Computed values

We ran r2SCAN meta-GGA on melt-quenched amorphous Fe73Cr9Al6B12 (remark: a learned potential made the glass) and found that its gravimetric density is 7.043 g/cm³, its mean coordination number ⟨r⟩ is 12.4, its mean bond length is 2.538 Å and its formation energy relative to the pure elements is 0.0877 eV per atom.
We ran r2SCAN+rVV10 on glassy Ge29As22Se27S22 (remark: a learned potential made the glass) and found that its gravimetric density is 4.009 g/cm³, its E is 22.2 GPa, its mean coordination number ⟨r⟩ is 2.79, its mean bond length is 2.376 Å and its formation energy relative to the pure elements is -0.128 eV per atom.
When glassy 39.3Al2O3·57.1SiO2·3.6B2O3 is calculated with r2SCAN+rVV10 (remark: a learned potential made the glass), the gravimetric density is 2.663 g/cm³, the E is 96.5 GPa, the average number of nearest neighbors per cation is 4.19, the mean bond length is 1.718 Å and the formation energy relative to the pure elements is -3.04 eV per atom.
When amorphous Y87Si8Ti5 oxide is calculated with r2SCAN+rVV10 (remark: a learned potential made the glass), the gravimetric density is 4.953 g/cm³, the E is 114 GPa, the average number of nearest neighbors per cation is 6.04, the mean bond length is 2.246 Å and the formation energy relative to the pure elements is -3.75 eV per atom.
We ran r2SCAN+rVV10 on glassy Ge22As20Se58 (remark: a learned potential made the glass) and found that its gravimetric density is 4.241 g/cm³, its E is 15.0 GPa, its mean coordination number ⟨r⟩ is 2.62, its mean bond length is 2.408 Å and its formation energy relative to the pure elements is -0.126 eV per atom.
We ran r2SCAN meta-GGA on melt-quenched amorphous Ni64Si36 (remark: a learned potential made the glass) and found that its gravimetric density is 7.154 g/cm³, its mean coordination number ⟨r⟩ is 11.8, its mean bond length is 2.481 Å and its formation energy relative to the pure elements is -0.417 eV per atom.
When glassy (Al2O3)0.62(Y2O3)0.38 is calculated with r2SCAN+rVV10 (remark: a learned potential made the glass), the gravimetric density is 4.032 g/cm³, the E is 129 GPa, the average number of nearest neighbors per cation is 5.19, the mean bond length is 2.030 Å and the formation energy relative to the pure elements is -3.48 eV per atom.
When melt-quenched amorphous Fe66Nb12B22 is calculated with r2SCAN meta-GGA (remark: a learned potential made the glass), the gravimetric density is 7.492 g/cm³, the mean coordination number ⟨r⟩ is 12.0, the mean bond length is 2.516 Å and the formation energy relative to the pure elements is 0.00573 eV per atom.
We ran r2SCAN+rVV10 on glassy 62.5MgO·25Al2O3·12.5SiO2 (remark: a learned potential made the glass) and found that its gravimetric density is 2.988 g/cm³, its E is 121 GPa, its average number of nearest neighbors per cation is 4.55, its mean bond length is 1.904 Å and its formation energy relative to the pure elements is -3.07 eV per atom.
We ran r2SCAN+rVV10 on glassy Ag15As31Se54 (remark: a learned potential made the glass) and found that its gravimetric density is 5.229 g/cm³, its E is 23.3 GPa, its mean coordination number ⟨r⟩ is 3.13, its mean bond length is 2.548 Å and its formation energy relative to the pure elements is -0.0328 eV per atom.
When glassy In16Ge50Te13S21 is calculated with r2SCAN+rVV10 (remark: a learned potential made the glass), the gravimetric density is 5.101 g/cm³, the E is 51.4 GPa, the mean coordination number ⟨r⟩ is 3.51, the mean bond length is 2.572 Å and the formation energy relative to the pure elements is -0.0990 eV per atom.
We ran r2SCAN+rVV10 on glassy 69.5HfO2·23.5ZrO2·3.7Al2O3·3.2Sc2O3 (remark: a learned potential made the glass) and found that its gravimetric density is 8.037 g/cm³, its E is 146 GPa, its average number of nearest neighbors per cation is 6.35, its mean bond length is 2.101 Å and its formation energy relative to the pure elements is -3.68 eV per atom.